Computed values

| crystal | case | theory | remark | theoretical intrinsic coercivity from the steepest slope of the polarization-reversal path, forward [MV/cm] | Ec,int from the path's maximum slope, backward direction [MV/cm] |
|---|---|---|---|---|---|
| wurtzite-structure AlN containing 4.17 at.% boron and 4.17 at.% gadolinium relative to total cations | no applied stress, one quasirandom Al44B2Gd2N48 supercell, single-domain homogeneous reversal by way of the h-BN-type structure | r2SCAN+rVV10 | this method missed its lab check; real films switch at far lower fields | 33.3 | 35.0 |
| polar orthorhombic (Pca21) ZrO2 with Ca on 6.25% of the cation sites and W on 6.25% of the cation sites | 0 GPa, one Zr28Ca2W2O64 quasirandom supercell, spatially uniform +P to −P switching, tetragonal pathway | r2SCAN+rVV10 | this method missed its lab check; real films switch at far lower fields | 6.3 | 7.3 |
| wurtzite-structure Al0.75Sc0.25N containing 4.17 at.% zinc and 4.17 at.% hafnium relative to total cations | no applied stress, one quasirandom Al32Sc12Hf2Zn2N48 supercell, single-domain homogeneous reversal by way of the h-BN-type structure | DFT-PBEsol | the same calculation in r2SCAN+rVV10 missed its lab check; real films switch at far lower fields | 10.3 | 9.9 |
| polar orthorhombic (Pca21) Hf0.5Zr0.5O2 with Ba on 6.25% of the cation sites and W on 6.25% of the cation sites | stress-free, one Hf14Zr14Ba2W2O64 SQS, homogeneous ferroelectric reversal, oxygen shifting across the cation planes via the Pbcm phase | DFT (LDA) | the same calculation in r2SCAN+rVV10 missed its lab check; real films switch at far lower fields | 14.7 | 14.0 |
| wurtzite-structure AlN containing 4.17 at.% gallium and 4.17 at.% yttrium relative to total cations | no applied stress, one quasirandom Al44Ga2Y2N48 supercell, single-domain homogeneous reversal by way of the h-BN-type structure | r2SCAN+rVV10 | this method missed its lab check; real films switch at far lower fields | 31.8 | 31.8 |
| O-deficient orthorhombic Pca2_1 ZrO2 with uncompensated vacancies on 1.56% of the O sites | (001) orientation, -2% equibiaxial strain, Zr32O63 simulation cell, homogeneous P reversal via Pbcm, O traversing the metal-ion planes | r2SCAN+rVV10 | this method missed its lab check; real films switch at far lower fields | 15.4 | 15.6 |
| polar orthorhombic (Pca21) HfO2 with Sc on 6.25% of the cation sites and compensating vacancies on 1.56% of the O sites | (001) layer under equibiaxial strain of -1%, one Hf30Sc2O63 special quasi-random cell, domain-wall-free switching through Pbcm with oxygen displaced across the cation layers | DFT-PBEsol | the same calculation in r2SCAN+rVV10 missed its lab check; real films switch at far lower fields | 20.9 | 21.2 |
| wurtzite-structure GaN containing 8.33 at.% zinc and 8.33 at.% titanium relative to total cations | (0001) thin film, in-plane biaxial strain +2%, one Ga40Zn4Ti4N48 quasirandom supercell, homogeneous ferroelectric switching along the path through the planar h-BN-like configuration | DFT-PBEsol | the same calculation in r2SCAN+rVV10 missed its lab check; real films switch at far lower fields | 28.2 | 27.7 |
| wurtzite-structure AlN containing 8.33 at.% magnesium and 8.33 at.% hafnium relative to total cations | (0001) thin film, in-plane biaxial strain +2%, one Al40Mg4Hf4N48 quasirandom supercell, homogeneous ferroelectric switching along the path through the planar h-BN-like configuration | DFT (LDA) | the same calculation in r2SCAN+rVV10 missed its lab check; real films switch at far lower fields | 17.9 | 17.7 |
| nitrogen-doped polar orthorhombic ZrO2 (space group Pca2_1), N on 3.12% of anion sites, compensating V_O on 1.56% of O sites | (111) orientation, -2% equibiaxial strain, Zr32O61N2 simulation cell, homogeneous P reversal via Pbcm, O traversing the metal-ion planes | DFT-r2SCAN | the same calculation in r2SCAN+rVV10 missed its lab check; real films switch at far lower fields | 15.3 | 15.0 |
| O-deficient orthorhombic Pca2_1 ZrO2 with uncompensated vacancies on 3.12% of the O sites | (001) orientation, 0% equibiaxial strain, Zr32O62 simulation cell, homogeneous P reversal via Pbcm, O traversing the metal-ion planes | r2SCAN+rVV10 | this method missed its lab check; real films switch at far lower fields | 12.4 | 12.2 |
| polar orthorhombic (Pca21) ZrO2 with La on 12.5% of the cation sites and Mo on 6.25% of the cation sites | 0 GPa, one Zr26La4Mo2O64 quasirandom supercell, spatially uniform +P to −P switching, tetragonal pathway | DFT-PBEsol | the same calculation in r2SCAN+rVV10 missed its lab check; probably an upper bound; the tetragonal structure is distorted; real films switch at far lower fields | 5.9 | 12.2 |
| Sc- and H-doped o-HfO2 (Pca2₁), Sc on 3.12% of cation sites and H on 1.56% of anion sites | 0 GPa, one Hf31ScO63H quasirandom supercell, spatially uniform +P to −P switching, tetragonal pathway | DFT-r2SCAN | the same calculation in r2SCAN+rVV10 missed its lab check; real films switch at far lower fields | 18.8 | 18.0 |
| wurtzite-type BeO with zinc substituted on 4.17% of the cation sites | no applied stress, one quasirandom Be46Zn2O48 supercell, single-domain homogeneous reversal by way of the h-BN-type structure | DFT-r2SCAN | the same calculation in r2SCAN+rVV10 missed its lab check; real films switch at far lower fields | 52.0 | 51.2 |
| Hf0.5Zr0.5O2:N,F in the polar Pca21 orthorhombic phase, 3.12% N and 3.12% F anion-site substitution | 0 GPa, one Hf16Zr16O60N2F2 quasirandom supercell, spatially uniform +P to −P switching, tetragonal pathway | r2SCAN+rVV10 | this method missed its lab check; real films switch at far lower fields | 14.7 | 15.3 |
| wurtzite-structure Al0.75Sc0.25N containing 2.08 at.% calcium and 2.08 at.% silicon relative to total cations | no applied stress, one quasirandom Al34Sc12SiCaN48 supercell, single-domain homogeneous reversal by way of the h-BN-type structure | DFT (LDA) | the same calculation in r2SCAN+rVV10 missed its lab check; real films switch at far lower fields | 14.1 | 13.1 |